Calculated properties

compound; space group; theory; result
LaIr2Ge4; Pnma; DFT-r2SCAN; "Ge 4s PDOS per atom integrated over occupied states 1.4; Ge 4s-band center vs. E_F (occupied states) -8.83 eV; Ge 4p PDOS per atom integrated over occupied states 2.5; Ge 4p-band center vs. E_F (occupied states) -3.74 eV"
ZnV2O6; P-1; DFT-r2SCAN; "hole effective mass at 12° from [110] 3.0 m0; hole effective mass at 24° from [1−11] 4.4 m0; hole effective mass at 16° from [011] 5.7 m0"